Formula & Symmetry & Functional & Result \\
\hline
Y$_3$GaO$_6$ & Cmc2$_1$ & Boltzmann equation in r²SCAN & r2SCAN BTE coherent share of κ$_{lat}$ at 600 K 21.62 %; max-to-min anisotropy ratio of the phonon thermal conductivity at 600 K from r²SCAN BTE calculations 1.54; worst-direction phonon thermal conductivity k$_{ph}$ at 600 K (Boltzmann transport, r2SCAN) 2.40 W/m·K; average relative linewidth ⟨Γ/ω⟩ at 600 K from the r2SCAN phonon Boltzmann equation 3.95 %; κ$_l$,avg at T = 600 K (r²SCAN) 3.04 W/m·K \\
magnesium hafnate & R3c & Boltzmann equation in r²SCAN & r2SCAN BTE coherent share of κ$_{lat}$ at 600 K 9.00 %; max-to-min anisotropy ratio of the phonon thermal conductivity at 600 K from r²SCAN BTE calculations 1.16; worst-direction phonon thermal conductivity k$_{ph}$ at 600 K (Boltzmann transport, r2SCAN) 5.16 W/m·K; average relative linewidth ⟨Γ/ω⟩ at 600 K from the r2SCAN phonon Boltzmann equation 3.20 %; κ$_l$,avg at T = 600 K (r²SCAN) 5.43 W/m·K \\
CaAl4O7 & C2/c & Boltzmann equation in r²SCAN & r2SCAN BTE coherent share of κ$_{lat}$ at 600 K 20.22 %; max-to-min anisotropy ratio of the phonon thermal conductivity at 600 K from r²SCAN BTE calculations 1.53; worst-direction phonon thermal conductivity k$_{ph}$ at 600 K (Boltzmann transport, r2SCAN) 4.24 W/m·K; average relative linewidth ⟨Γ/ω⟩ at 600 K from the r2SCAN phonon Boltzmann equation 2.54 %; κ$_l$,avg at T = 600 K (r²SCAN) 5.13 W/m·K \\
magnesium aluminum oxide spinel & Fd$\bar{3}$m & Boltzmann equation in r²SCAN & r2SCAN BTE coherent share of κ$_{lat}$ at 600 K 8.53 %; max-to-min anisotropy ratio of the phonon thermal conductivity at 600 K from r²SCAN BTE calculations 1.00; worst-direction phonon thermal conductivity k$_{ph}$ at 600 K (Boltzmann transport, r2SCAN) 15.44 W/m·K; average relative linewidth ⟨Γ/ω⟩ at 600 K from the r2SCAN phonon Boltzmann equation 1.93 %; κ$_l$,avg at T = 600 K (r²SCAN) 15.44 W/m·K \\
strontium dialuminate & C2/c & Boltzmann equation in r²SCAN & r2SCAN BTE coherent share of κ$_{lat}$ at 600 K 19.00 %; max-to-min anisotropy ratio of the phonon thermal conductivity at 600 K from r²SCAN BTE calculations 1.55; worst-direction phonon thermal conductivity k$_{ph}$ at 600 K (Boltzmann transport, r2SCAN) 3.83 W/m·K; average relative linewidth ⟨Γ/ω⟩ at 600 K from the r2SCAN phonon Boltzmann equation 2.40 %; κ$_l$,avg at T = 600 K (r²SCAN) 4.6 W/m·K \\
HfMoO4 & Cmmm & Boltzmann equation in r²SCAN & r2SCAN BTE coherent share of κ$_{lat}$ at 600 K 6.00 %; average relative linewidth ⟨Γ/ω⟩ at 600 K from the r2SCAN phonon Boltzmann equation 4.30 % \\
ordered Sr$_{0.2}$Ca$_{0.8}$O & C2/m & Boltzmann equation in r²SCAN & r2SCAN BTE coherent share of κ$_{lat}$ at 600 K 14.77 %; max-to-min anisotropy ratio of the phonon thermal conductivity at 600 K from r²SCAN BTE calculations 1.59; worst-direction phonon thermal conductivity k$_{ph}$ at 600 K (Boltzmann transport, r2SCAN) 2.88 W/m·K; average relative linewidth ⟨Γ/ω⟩ at 600 K from the r2SCAN phonon Boltzmann equation 5.01 %; κ$_l$,avg at T = 600 K (r²SCAN) 3.79 W/m·K \\
θ-aluminum oxide & - & Boltzmann equation in r²SCAN & r2SCAN BTE coherent share of κ$_{lat}$ at 600 K 5.00 %; max-to-min anisotropy ratio of the phonon thermal conductivity at 600 K from r²SCAN BTE calculations 1.79; worst-direction phonon thermal conductivity k$_{ph}$ at 600 K (Boltzmann transport, r2SCAN) 12.58 W/m·K; average relative linewidth ⟨Γ/ω⟩ at 600 K from the r2SCAN phonon Boltzmann equation 1.60 %; κ$_l$,avg at T = 600 K (r²SCAN) 16.9 W/m·K \\